Calculated properties

amorphous In-Ga-Zn-O (In:Ga:Zn = 1:4:1), In atom (with a share of the trapped electrons; neighbours O at 2.05, 2.14, 2.34 and 2.41 Å; nearest metal Ga at 2.78 Å; 1.84 Å from the defect) at an O vacancy (charge 0; the missing O was bonded to 3 In and 1 Ga; nearest metals Ga at 1.6 Å, In at 1.8 Å, In at 2.6 Å, In at 2.7 Å and Ga at 3.2 Å)
functional: LAK ΔSCF on r²SCAN geometries
remark: not checked against measurements; a learned potential made the glass
ΔBE(In 3d) relative to the In mean in the defect-free film: 0.14 eV

TaF5* on Al3Ta(110) (Al-terminated) with 17.2 H per nm² pre-adsorbed, lateral cell area: 1.4 nm²
functional: rev-vdW-DF2
remark: this method missed its lab check on clean surfaces; the surface itself rearranges; the search may have missed a lower arrangement of the layer; may include a further rebuilding of the surface; it binds differently on the clean surface
adsorption energy penalty vs. the clean surface (positive = weaker binding): 0.88 eV